First-principles data

Q: What does LDA give for ordered Ga$_{0.5}$Al$_{0.5}$P in No. 160?
A: The G$_{VRH}$ is 52.51 GPa, the VRH-averaged elastic modulus E is 131.7 GPa, the C11 is 169.0 GPa, the C12 is 54.64 GPa and the C13 is 44.40 GPa.

Task: estimate the GGA-PBE result for palladium molybdenum silicide (Pd$_{6}$MoSi$_{6}$) in No. 191.
Answer: density ρ 7.681 g cm⁻³, average nearest-neighbour interatomic distance 2.497 angstrom, lattice parameter along the a axis 5.404 angstrom, cell parameter along the c axis 7.718 angstrom and average distance from the Pd site to its 10 nearest neighbors 2.630 angstrom

Task: estimate the LDA result for mercury bromide (HgBr) in No. 139 (-0.8% uniaxial deformation along [100]).
Answer: theoretical lowest direct band-gap energy E$_{dir}$ 2.493 eV

Task: estimate the r²SCAN result for KSrZrNbO6 in F-43m.
Answer: heat of formation -3.24 eV per atom